First-principles data

the gas-phase dissociation Si(nPr) → Si + nPr
functional: B2GP-PLYP-D3(BJ)//ωB97X-D3(BJ)
remark: not checked against measurements
bond strength (BDE, 0 K): 2.77 eV

reaction Ti(N(CH3)2)* + H* → Ti* + HN(CH3)2* on Al-terminated γ-TiAl(110)
functional: harmonic transition-state theory on r2SCAN+rVV10//rev-vdW-DF2
remark: the same calculation in rev-vdW-DF2 missed its lab check on barriers; the energy of spin polarization is rev-vdW-DF2's; the saddle is only one stage's, and another may be higher; DFT didn't follow the whole path; the slab's lower magnetic state isn't used
log10 of the forward rate constant in s⁻¹ at 200 °C, per site at unit coverages: -4.1
log10 of the forward rate constant in s⁻¹ at 300 °C, per site at unit coverages: -1.1
log10 of the forward rate constant in s⁻¹ at 400 °C, per site at unit coverages: 1.1
log10(k_rev/s⁻¹) at 300 °C, per site at unit coverages: 9.3

F⁻-induced Si–N bond scission in the SiCN model cluster Si(NH2)3-N(CH3)2 in water, plus 3 explicit H2O, etchant conc. 1 M, proceeding associatively
functional: LC-ωPBE-D3(BJ)/SMD//B3LYP-D4
remark: this method missed its lab check; ωB97M-V's Si-N barriers are far below those from measured etch rates
Δ‡G at 25 °C (greatest increase from the reactants or any preceding local minimum): 77.1 kJ/mol
log10 of the per-bond transition state theory rate in s⁻¹ at 25 °C in 1 M etchant: -0.7

gas-phase dissociative electron attachment e⁻ + Mg(vinyl)Cl → MgCl + C2H3⁻
functional: r2SCAN-D4//ωB97X-D3(BJ)
remark: not checked against measurements
thermochemical threshold at 0 K: 2.28 eV

bare Ru(0001), ordered monolayer of the phosphonic acid C8H19O3P (R-PO(OH)2 → RPO3* + H2, R = octyl)
functional: r2SCAN+rVV10 on rev-vdW-DF2 geometries
remark: this kind of calculation missed its lab check
most stable coverage by energy per molecule (among 3.17, 3.97 and 4.54): 3.97 molecules/nm²

clean Mo(110) surface, reaction Ru(tmm)(CO)3 → Ru(tmm)(CO)2* + CO* (Ru(tmm)(CO)3 = tricarbonyl(trimethylenemethane)ruthenium) at a full inhibitor layer of aniline (bound by aniline → C6H6N* + ½ H2; 2.6 per nm²), less one molecule per cell,, 1.54 nm² slab cell, gas phase at 10 Pa
functional: transition-state theory on r2SCAN+rVV10
remark: not checked against measurements; from a constrained structure, not a true saddle; with estimated vibrations
Arrhenius activation energy of the surface reaction starting from the adsorbed state at 250 °C: 1.63 eV
log10(ν / s⁻¹) of the reaction out of the adsorbed state at 250 °C: 13.1
log10 of the forward rate constant from the adsorbed state (s⁻¹) at 250 °C: -2.6
log10 of the rate constant of the reverse reaction in s⁻¹ at 250 °C: 8.0
log10 of the gross forward rate per site in s⁻¹ at 250 °C, not corrected for the reverse reaction: -2.6

lithium interstitial in hydrogenated SiCN glass, 21 at.% hydrogen, charge: +1, configurational average over supercells
functional: RPA on r2SCAN's orbitals
remark: not checked against measurements; the glass is a bond-switching model; the guest binds to a flaw of the glass in some cells; from 1 of 2 cells
shift relative to r2SCAN in the migration barrier over 10 Å from the lowest site: -0.02 eV

gaseous BeI2, name: beryllium diiodide
functional: binary-encounter-Bethe (BEB) theory on Hartree-Fock orbitals with an ωB97M-V threshold
remark: not checked against measurements
total electron ionization cross section at 10 eV: 0.0489 Å²
total electron ionization cross section at 12 eV: 1.23 Å²
total electron ionization cross section at 15 eV: 3.79 Å²
total electron ionization cross section at 20 eV: 7.13 Å²
total electron ionization cross section at 30 eV: 10.6 Å²
total electron ionization cross section at 50 eV: 12.3 Å²

gaseous HfCpCl2, name: dichloro(cyclopentadienyl)hafnium
functional: CCSD(T)//ωB97X-D3(BJ)
remark: not checked against measurements
ionisation energy (vertical): 6.84 eV
adiabatic ionization potential: 6.77 eV
vertical electron affinity EA_v: 0.74 eV

aqueous cleavage of the Ge-Si bond of Ge(OSiH3)2(SiH3)-SiH3 (a cluster model of SiGe under its native oxide) by F⁻, plus 3 explicit H2O, etchant conc. 1 M, proceeding associatively
functional: ωB97M-V/SMD//B3LYP-D4
remark: this method missed its lab check; in ωB97M-V/SMD it lies below a neighboring minimum, so is no barrier from that side
relative Gibbs energy of the third transition state (hydrogen transfer, 25 °C, separated reactants = 0): 122.3 kJ/mol

gas-phase ion-pair production with cation rearrangement (e⁻ + AlH2(CF3) → AlH(CF3)⁺ + H⁻ + e⁻)
functional: ωB97M-V//ωB97X-D3(BJ)
remark: not checked against measurements
thermochemical threshold at 0 K: 8.91 eV

InGaZnO4 (amorphous, 6.9 surface OH per nm²), surface O atom (bonded to H and In, and to Ga of the adsorbate; donating an H bond to O; 0.1 Å above the adsorbate-free surface's top heavy atom) beside reacted GaCl3 (split into Cl2Ga (on O) and Cl (on Zn)), surface concentration Γ = 0.86 nm⁻²
functional: r2SCAN+rVV10
remark: one small patch, and a learned potential made the glass; the surface is metastable, as it has a lower form; other products may be lower
r(O-H): 0.97 angstrom
r(O-In): 2.18 angstrom
substrate–adsorbate bond distance d(O–Ga): 1.87 angstrom
hydrogen-bond distance from the donated H to the O acceptor: 2.20 angstrom